Simulation summary

compound, space group, case, theory, independent-particle electronic dielectric constant
Pb2O3, R-3c, "gap: HSE06, wavelength: 589, thickness: 500", r2SCAN with independent particles and HSE06's gap, 5.13
BaHg(CO3)2, P2_1/c, "gap: HSE06, wavelength: 589, thickness: 500", r2SCAN with independent particles and HSE06's gap, 2.83
EuSO4, I4_1/a, "gap: HSE06, wavelength: 589, thickness: 500", r2SCAN with independent particles and HSE06's gap, 3.00
SrAg2SiS4, I-42m, "gap: HSE06, wavelength: 589, thickness: 500", r2SCAN+rVV10 with independent particles and HSE06's gap, 5.72
AgCoS2, R-3m, "gap: own, wavelength: 2000, thickness: 500", r2SCAN+rVV10 with independent particles and r2SCAN+rVV10's gap, 13.53
AcCuS2, Pnma, "gap: HSE06, wavelength: 589, thickness: 500", r2SCAN with independent particles and HSE06's gap, 7.02
HfONH, Pnma, "gap: HSE06, wavelength: 589, thickness: 500", r2SCAN+D4 with independent particles and HSE06's gap, 4.86
V2O3, P2_1/m, "gap: HSE06, wavelength: 589, thickness: 500", r2SCAN+U with independent particles and HSE06's gap, 4.53
spinel MgCr2O4, -, "gap: HSE06, wavelength: 589, thickness: 500", r2SCAN+U with independent particles and HSE06's gap, 3.92
SnP2Se2S4, P1, "gap: HSE06, wavelength: 589, thickness: 500", r2SCAN with independent particles and HSE06's gap, 7.56
GeMo2Si3N8, P3m1, "gap: HSE06, wavelength: 589, thickness: 500", r2SCAN with independent particles and HSE06's gap, 7.40
HgZn2Cl6, C2/m, "gap: HSE06, wavelength: 589, thickness: 500", r2SCAN+rVV10 with independent particles and HSE06's gap, 3.57